amorphous SiO2 of low density, one CO2 molecule, at one cell's lowest site, centred 2.93 Å from the nearest atom of the undisturbed glass, closest contact C to O 2.94 Å, at rest by r²SCAN+rVV10 (remark: the glass is a bond-switching model) => highest harmonic vibrational wavenumber of the guest in the rigid glass 2410 1/cm, 2nd highest harmonic frequency from the guest-only partial Hessian 1350 1/cm, 3rd highest guest harmonic frequency in the frozen-host approximation 640 1/cm, 4th highest harmonic vibrational wavenumber of the guest in the rigid glass 640 1/cm, 5th highest harmonic vibrational wavenumber of the guest in the rigid glass 120 1/cm, 6th highest harmonic vibrational wavenumber of the guest in the rigid glass 90 1/cm
organosilicate glass (SiCOH) with two methyl groups to three Si (modelled as Si27C18O45H54), one CH4 molecule, at one cell's bottleneck, centred 1.98 Å from the nearest atom of the undisturbed glass, closest contact H to H 2.02 Å, at the transition state by r²SCAN+rVV10 (remark: the glass is a bond-switching model; one of the path's saddles is unconfirmed, so the barrier may be too low) => 13th highest harmonic vibrational wavenumber of the guest in the rigid glass 140 1/cm, 14th highest harmonic vibrational wavenumber of the guest in the rigid glass 110 1/cm
borophosphosilicate glass with three B and two P to 14 Si (modelled as Si28B6P4O75), one H2 molecule, at one cell's bottleneck, in a ring of 5 Si, 1 B, 1 P and 7 O atoms, centred 2.1 Å from the nearest atom of the undisturbed glass, closest contact H to O 2.38 Å, at the transition state by r²SCAN+rVV10 (remark: the glass is a bond-switching model) => highest harmonic vibrational wavenumber of the guest in the rigid glass 4430 1/cm, 2nd highest harmonic frequency from the guest-only partial Hessian 640 1/cm, 3rd highest guest harmonic frequency in the frozen-host approximation 490 1/cm, 4th highest harmonic vibrational wavenumber of the guest in the rigid glass 370 1/cm, 5th highest harmonic vibrational wavenumber of the guest in the rigid glass 240 1/cm